First-principles data

Formula; System; Theory; Remark; ⁷⁹Br Fermi contact coupling [MHz]; Anisotropic ⁷⁹Br hyperfine constant b (A∥ = a + 2b) [MHz]
monoclinic gallium oxide; bromine on the oxygen site (BrO), charge +2, spin 1/2, on the O site with 3 Ga at a mean 1.91 Å, about C1 symmetry, nucleus: Br with 3 Ga at 2.48 to 2.64 Å and 2 O at 2.51 to 2.81 Å, part of the defect, 2.51 Å from the atom with the most spin; r2SCAN on HSE06 geometries; "this charge is never the stable one; the isotropic part lacks core polarization; in a test radical the isotropic part was over 25% off the all-electron value"; 389; 247